Calculated properties

formula  case  functional  remark  result
amorphous InGaZnO4  H atom (neighbours Zn at 1.74 Å (which has 3 O), In at 1.97 Å (4 O); nearest O at 2.68 and 2.78 Å) at an O vacancy holding one H (charge -1; as H on metal; the missing O was bonded to 1 In and 2 Zn; nearest metals Zn at 1.9 Å, In at 2.2 Å, Zn at 2.4 Å, Ga at 3.0 Å and Zn at 3.5 Å)  LAK on r2SCAN geometries  such values missed their lab check, which had only other elements; a learned potential made the glass; metals trap two of the electrons, and in HSE06 such forms are almost never as stable as charge +1  ²H quadrupole coupling C_Q (eQV_zz/h) 0.058 MHz; EFG asymmetry parameter η 0.08
amorphous Ga2O3  Ga atom (neighbours O at 1.87, 1.92, 1.92, 1.94 and 1.96 Å; nearest metal Ga at 2.84 Å; 4.3 Å from the defect) at interstitial H (charge 0; as a hydroxyl; nearest metals Ga at 2.1 Å, Ga at 2.4 Å, Ga at 2.6 Å, Ga at 2.9 Å and Ga at 3.4 Å)  r2SCAN meta-GGA  a learned potential made the glass; this form is never the stable one in HSE06  s contribution to the local spin moment in the PAW sphere 0.002 electrons; np↑ − np↓ within the atomic PAW sphere 0.000 electrons; atomic d spin population ρd within the PAW radius 0.001 electrons
the gas-phase dissociative electron attachment e⁻ + SnH(NMe2)2 → SnH(NMe2)⁻ + NMe2  -  r2SCAN-D4//ωB97X-D3(BJ)  not checked against measurements  minimum energy thermochemically required for the reaction at 0 K 0.29 eV
initially unpassivated, dimerized silicon (100) in the buckled p(2×2) structure, after adsorbing 5.1 fluorine atoms per nm²  removal of one surface atom as SiF(g), 1.18 nm² cell  HSE06//r2SCAN+rVV10  not checked against measurements; an upper bound  energy cost of removal at the easiest site found, with any ligands abstracted from the surface 5.91 eV
In-Ga-Zn oxide (amorphous, 1:1:4 metal atomic ratio)  In atom (bonded to 6 O; 3.07 Å from the defect) at interstitial H (charge +1; as a hydroxyl; nearest metals Zn at 2.4 Å, Zn at 2.4 Å, Zn at 2.5 Å, Zn at 2.7 Å and Zn at 2.8 Å)  LAK on r2SCAN geometries  such values missed their lab check, which had only other elements; a learned potential made the glass  ¹¹⁵In C_Q 278 MHz
8-formula-unit perovskite CaTiO3 cell containing 1 Sc and 1 Ta in place of Ti atoms  lowest arrangement found, stress-free, space group P1, pseudocubic axes a ≤ b ≤ c  DFT-LDA  not checked against measurements; includes local shifts around the defects  average Ti polar off-centering along a 0.009 Å; average polar shift of Ti in the b direction 0.014 Å; avg. Ti polar shift ∥ c 0.034 Å
isolated slab with 8 metal-atom layers built from bulk ferroelectric Pca21 ZrO2 in the (011) orientation  polar axis c, with 1 × (O replaced by 2 Cl) on each face per 38 Å² cell, faces named by its polarization as cut  r2SCAN+rVV10  not checked against measurements; the film left that phase as it relaxed, and what it became depends on the search  average net cation charge from Bader analysis in cation layer 1, counted from the face with positive bound charge 2.60 e; average net cation charge from Bader analysis in cation layer 2, counted from the face with positive bound charge 2.67 e; average net cation charge from Bader analysis in cation layer 3, counted from the face with positive bound charge 2.68 e; average net cation charge from Bader analysis in cation layer 4, counted from the face with positive bound charge 2.69 e; average net cation charge from Bader analysis in cation layer 5, counted from the face with positive bound charge 2.69 e; average net cation charge from Bader analysis in cation layer 6, counted from the face with positive bound charge 2.68 e
anatase TiO2  Fe_Ti, charge +2, spin 2, about Cs symmetry, nucleus: O with 1 Fe at 1.90 Å and 2 Ti at 2.16 to 2.33 Å, 1.9 Å from the atom with the most spin  HSE06 hybrid DFT  a lower, rearranged state exists  isotropic part of the ¹⁷O hyperfine tensor -17.2 MHz; oxygen-17 anisotropic hyperfine constant b, defined by A∥ = a + 2b -31.5 MHz; ¹⁷O quadrupole coupling constant -12.3 MHz; EFG asymmetry parameter η 0.67; spin-up minus spin-down electron count in the atom's Voronoi cell 0.877 electrons; atomic s spin population ρs (PAW sphere) 0.014 electrons
bare (111)-oriented Cu2O surface  ordered monolayer of the thiol C11H25NS (R-SH → RS* + H*, R = 11-aminoundecyl, H* on a surface anion), 3.23 molecules per nm², 1 per cell  optB88-vdW on rev-vdW-DF2 geometries  not checked against measurements; a non-stoichiometric surface may be more stable; includes a rearrangement of the surface  reaction energy per molecule relative to the uncoated surface and gas-phase molecules (negative = favorable) -3.00 eV
gas-phase reaction Si(CH3)2(N(CH3)2)2 + Si(OH)(CH3)(OSiH3)2 → Si(CH3)(OSiH3)2(OSi(CH3)2(N(CH3)2)) + HN(CH3)2  second reactant: a molecular model of a silanol beside a methyl; surface modeled: a low-k organosilicate  ωB97X-D3(BJ)  -  R_Si–N (reacting bond in reactant 1) 1.73 Å; Mayer bond order of the first reactant's reacting silicon–nitrogen bond 1.09; q(Si) (Hirshfeld, reactant 1) 0.43 e; r(H-O) for the reacting bond of reactant 2 0.96 Å; Mayer bond order in reactant 2 of the H–O bond involved in the reaction 0.93
α-CaF2  (V_Ca + F_i) complex, charge -1, atom: Ca with 8 F at 2.22 to 2.74 Å, 3.7 Å from the defect  PBEsol ΔSCF on r2SCAN geometries  such values missed their lab check, which had only other elements  Ca 2p XPS chemical shift relative to the defect-free host -0.44 eV
clean Mo(110) surface  reaction Mo(PhEt)2 → C16H19Mo* + H* (by C-H scission; Mo(PhEt)2 = bis(ethylbenzene)molybdenum) at a full inhibitor layer of 3-hexyne (bound by hexyne → C6H9* + ½ H2; 3.3 per nm²), 1.54 nm² cell  rev-vdW-DF2//r2SCAN+rVV10  not checked against measurements  activation energy Ea referenced to the adsorbed state 2.24 eV
α-cristobalite SiO2(101) surface with 2.4 OSi(CH3)3 and 2.4 OH groups per nm²  F atom (in F2N; bonded to N; one of 2 alike) of reacted NF3 (split into CH3F2N (with CH3 from the slab, with no bond to the surface) and F (on Si)), coverage 0.61 per nm²  PBEsol ΔSCF on r2SCAN+rVV10 geometries  not checked against measurements; one of several forms of this termination; other products may be lower  F 1s binding energy shift relative to F bonded to N in gas-phase NF3 -3.21 eV
amorphous In-Ga-Zn oxide (In:Ga:Zn = 2:1:1)  In atom (neighbours O at 2.05, 2.11, 2.16, 2.17 and 2.18 Å; nearest metal Zn at 3.06 Å; 2.52 Å from the defect) at interstitial H (charge +1; as a hydroxyl; nearest metals In at 2.5 Å, Ga at 2.7 Å, In at 2.7 Å, In at 2.8 Å and In at 3.1 Å)  r2SCAN meta-GGA  such values missed their lab check, which had only other elements; a learned potential made the glass; the sign means little, as η is near 1  ¹¹⁵In C_Q 303 MHz; EFG asymmetry parameter η 0.88
the reaction SiH2Cl2* → SiH2Cl* + Cl* on Rh(111)  -  optB88-vdW//rev-vdW-DF2  the same calculation in rev-vdW-DF2 missed its lab check; it probably has a faster way to split; only an estimate, as no saddle converged; a reactant or product has no intact minimum  transition-state energy relative to the gas-phase reactant -0.50 eV
Ti(NH2)I3* dissociation into TiI3* and NH2* on the N/Ti-terminated TiN(100) surface  -  rev-vdW-DF2  this method puts whole depositions too far uphill  reaction energy at infinite separation of the adsorbed species 1.54 eV
beta-Si3N4  (Si_N + V_N) complex, on the N site with 3 Si neighbours at a mean 1.74 Å and the N site with 3 Si neighbours at a mean 1.74 Å, net spin 1 μB at charge -1 and 0 μB at charge -2  DD-r2SCAN  one charge is never the lowest (negative U); such barriers missed their lab check, and real ones can be far lower  classical e⁻ capture barrier (CCD curve crossing, q_initial = -1) 1.74 eV; nonradiative electron capture barrier in the Marcus approximation, charge state -1 before capture 1.07 eV
*CH3CH2CH2CH3 → *CH3CH2CH2CH2 + *H over Ru(0001)  -  r2SCAN+rVV10//rev-vdW-DF2  the same calculation in rev-vdW-DF2 missed its lab check  activation energy from the adsorbed reactant 0.63 eV; transition-state energy relative to the gas-phase reactant -0.07 eV
gas-phase fragmentation of the LaCl3⁻ anion to Cl⁻ and neutral LaCl2  -  ωB97M-V//ωB97X-D3(BJ)  not checked against measurements  energy of dissociation at 0 K 3.16 eV
In-Ga-Zn oxide (amorphous, 2:3:1 metal atomic ratio)  O atom (bonded to 3 In; 3.95 Å from the defect) at an O vacancy (charge +2; the missing O was bonded to 1 In and 2 Ga; nearest metals In at 2.2 Å, Ga at 2.2 Å, Ga at 2.3 Å, In at 3.4 Å and Zn at 3.4 Å)  LAK on r2SCAN geometries  such values missed their lab check; a learned potential made the glass  electric quadrupole coupling constant C_Q of the O-17 nucleus 4.77 MHz
the gas-phase reaction ZnH(OMe) → ZnH2 + HCHO  -  ωB97M(2)//PBE0-D3(BJ)  not checked against measurements  ΔH_rxn at 298 K 126.6 kJ mol⁻¹
Hf0.5Zr0.5O2 (Pca2₁) doped with Ge at 6.25% of the cation sublattice  (111) film at 0% biaxial strain, one quasi-random Hf15Zr15Ge2O64 cell, single domain, axis 1 the long one and 3 along the polarization as counted from fluorite  DFT (PBEsol)  not checked against measurements  stress-form piezoelectric constant (e33) -1.74 C m⁻²; stress-form piezoelectric constant (e31) -2.34 C m⁻²; stress-form piezoelectric constant (e32) -1.83 C m⁻²; stress-form piezoelectric constant (e15) -0.44 C m⁻²; stress-form piezoelectric constant (e24) 0.82 C m⁻²
regular gallium-oxygen bond near the interface of amorphous HfO2 on amorphous InGa3Zn2O8  2.2 Å into the amorphous InGa3Zn2O8 from interface 1, total charge 0, reaction: Ga-O + HF → Ga-F + H-O  HSE06 hybrid DFT  one path at one site in one model; the bonds that change differ from those named; an end point may not be fully relaxed; the path dips below its start; the path dips below its end; the products have a lower arrangement; not checked against measurements  reaction energy 0.21 eV
reaction SiCH3* → CH3* + Si* on Si-terminated TiSi(210) (axes b < c < a)  -  harmonic transition-state theory on rev-vdW-DF2  this method missed its lab check on barriers  log10 of the forward rate constant in s⁻¹ at 200 °C 3.7; log10 of the forward rate constant in s⁻¹ at 300 °C 5.5; log10 of the forward rate constant in s⁻¹ at 400 °C 6.7; log10 of the reverse reaction rate per site in s⁻¹ at unit coverages and 300 °C 7.7
gaseous Pt(CH2CHCH2)(HCOO)  -  ωB97X-D3(BJ)  -  permanent dipole moment 2.29 D
gas-phase reaction SiHCl3 + (CH3)3CNH2 → SiCl3NHC(CH3)3 + H2  -  ωB97X-D3(BJ)  -  R_Si–H (reacting bond in reactant 1) 1.47 Å; Mayer bond order of the first reactant's reacting silicon–hydrogen bond 0.94; q(Si) (Hirshfeld, reactant 1) 0.35 e; r(H-N) for the reacting bond of reactant 2 1.02 Å; Mayer bond order in reactant 2 of the H–N bond involved in the reaction 0.99
In-Ga-Zn oxide (amorphous, 10:1:1 metal atomic ratio)  H on metal at interstitial H (charge -1)  LAK on r2SCAN geometries  such values missed their lab check, which had only other elements; a learned potential made the glass; some sites include a lasting rearrangement of the glass; most sites probably have a lower form  arithmetic mean of the ²H C_Q magnitudes at 15 sites 0.054 MHz; smallest absolute ²H quadrupole coupling constant C_Q among 15 sites 0.030 MHz; maximum magnitude of the ²H quadrupolar coupling constant C_Q over 15 sites 0.099 MHz; 1σ scatter of absolute ²H C_Q values over 15 sites 0.019 MHz
*SiHF2 → *SiHF + *F over Ir(111)  -  harmonic transition-state theory on rev-vdW-DF2  this method missed its lab check on barriers  log10 of the forward rate constant in s⁻¹ at 200 °C -1.0; log10 of the forward rate constant in s⁻¹ at 300 °C 1.3; log10 of the forward rate constant in s⁻¹ at 400 °C 2.9; log10 of the reverse reaction rate per site in s⁻¹ at unit coverages and 300 °C 10.2
Hf0.5Zr0.5O2 (Pca2₁) doped with Te at 12.5% of the cation sublattice  stress-free, one quasi-random Hf14Zr14Te4O64 cell, single domain, axis 1 the long one and 3 along the polarization as counted from fluorite  r2SCAN+rVV10  not checked against measurements  stress-form piezoelectric constant (e31) -1.51 C m⁻²; stress-form piezoelectric constant (e32) -1.08 C m⁻²; stress-form piezoelectric constant (e15) -0.40 C m⁻²; stress-form piezoelectric constant (e24) 0.69 C m⁻²
COH on Si-terminated Mo5Si3(110)  -  rev-vdW-DF2  this method missed its lab check  ΔEf (vs. CH4(g), H2O(g), H2(g)) 1.39 eV
reaction CuClBr(g) + e⁻ → CuCl⁺(g) + Br⁻(g) + e⁻  -  PBE0-D3(BJ)//ωB97X-D3(BJ)  not checked against measurements  minimum energy thermochemically required for the reaction at 0 K 9.01 eV
dissociative electron attachment to gas-phase RhH(CO)4 producing RhH(CO)3⁻ and CO  -  r2SCAN-D4//ωB97X-D3(BJ)  not checked against measurements  minimum energy thermochemically required for the reaction at 0 K -0.52 eV